{"formula": "BaNi3Sb2", "sg": "C2/m", "xc": "r2SCAN", "unscreened intraband plasma energy [eV]": 2.89, "minimum principal-axis bare plasma energy ħω_p,min [eV]": 1.33, "energy of the lowest-lying plasmon [eV]": 12.68, "percentage of solar radiation absorbed by an opaque slab [%]": 50, "luminous transmittance of a 10 nm thick film [%]": 42, "hyperbolic bandwidth [eV]": 0.00}